DFT results

compound	method	remark	result
CH3CH(CH3)NCHCNC(CH2)CH3(ads) → CH3CH(CH3)NCHCNC(CH2)CH2(ads) + H(ads) on the Ni(111) surface	rev-vdW-DF2	this method missed its lab check	activation energy (E_a) relative to the adsorbed reactant state 0.54 eV
Ru–C2H5 bond cleavage in adsorbed Ru(C2H5), giving Ru* + C2H5*, on Ru(0001)	RPBE//rev-vdW-DF2	-	activation energy (E_a) relative to the adsorbed reactant state 0.91 eV
the reaction CH3C(CH)(CH3)NH2* → CH3C(C)(CH3)NH2* + H* on Ir(111)	optB88-vdW//rev-vdW-DF2	the same calculation in rev-vdW-DF2 missed its lab check	activation energy (E_a) relative to the adsorbed reactant state 0.55 eV
the reaction SiH2Cl2* → SiHCl2* + H* on Si-terminated CoSi2(111)	r2SCAN+rVV10//rev-vdW-DF2	the same calculation in rev-vdW-DF2 missed its lab check; the saddle is mainly another motion than the bond's breaking	activation energy (E_a) relative to the adsorbed reactant state 0.26 eV; saddle-point energy with respect to the gaseous reactant -0.10 eV
F atom transfer from adsorbed SiClF3 to the Si-terminated TaSi2(10-12) surface, leaving SiClF2*	optB88-vdW//rev-vdW-DF2	the same calculation in rev-vdW-DF2 missed its lab check; the saddle is mainly another motion than the bond's breaking	activation energy (E_a) relative to the adsorbed reactant state 0.61 eV; saddle-point energy with respect to the gaseous reactant 0.25 eV
CHCHCHCCHO(ads) → CHCHCHCCO(ads) + H(ads) on the Cu(111) surface	optB88-vdW//rev-vdW-DF2	the same calculation in rev-vdW-DF2 missed its lab check	activation energy (E_a) relative to the adsorbed reactant state 1.02 eV
*NiF2 → *NiF + *F on the Ni/Si-terminated NiSi(111) facet	r2SCAN+rVV10//rev-vdW-DF2	the same calculation in rev-vdW-DF2 missed its lab check; the saddle has no imaginary mode on a rigid slab; the surface itself rearranges; the barrier may be too low, as DFT didn't follow the whole path	activation energy (E_a) relative to the adsorbed reactant state 0.20 eV
CH3CH(a) → CH3(a) + CH(a) at the Si-terminated Mo5Si3(110) surface	rev-vdW-DF2	this method missed its lab check	activation energy (E_a) relative to the adsorbed reactant state 1.65 eV